With PET-OMat-S (machine-learned potential), we obtain for Ag₂LiNaSe₂ (space group P4mm) a lowest ω_opt(Γ) (< 0 if imaginary) of 47.73 cm^-1.
With GGA-PBEsol, we obtain for InScYN₃ (space group P3m1) a lowest ω_opt(Γ) (< 0 if imaginary) of 104.7 cm^-1, a mean clamped-ion dielectric constant of 9.396 and a static refractive index n(0) averaged over directions of 3.065.
With PET-OMat-S (machine-learned potential), we obtain for BiHg₂ (space group Fd3̄m) a lowest ω_opt(Γ) (< 0 if imaginary) of -42.57 cm^-1.
With MACE-MPA-0 (machine-learned potential), we obtain for PbGeO₂ (space group Cmc2₁) a lowest ω_opt(Γ) (< 0 if imaginary) of -88.42 cm^-1.
Calculations on Cd2STe (space group P3m1) (+1.5% biaxial strain in the (0001) plane) with GGA-PBEsol yield a lowest ω_opt(Γ) (< 0 if imaginary) of 31.04 cm^-1.
Calculations on ordered Sn₀.₂₅Si₀.₇₅ (space group R3m) with SevenNet-0 (machine-learned potential) yield a lowest ω_opt(Γ) (< 0 if imaginary) of 93.21 cm^-1.
With PBE+D3(BJ), we obtain for ReSSe (space group P3̄m1) a lowest ω_opt(Γ) (< 0 if imaginary) of 24.25 cm^-1.
With GGA-PBE, we obtain for CoScLiH₅ (space group P4/nmm) (-3% biaxial strain in the (001) plane) (remark: doubtful) a lowest ω_opt(Γ) (< 0 if imaginary) of 170.7 cm^-1.